[PET-OMat-S (machine-learned potential)] Au2I2PTe3 (Pm) (remark: doubtful: the cell and its end members may not have kept one structure): enthalpy of mixing ΔH_mix from the Pmma end members AuTe2I and AuP2I = 11.42 meV/atom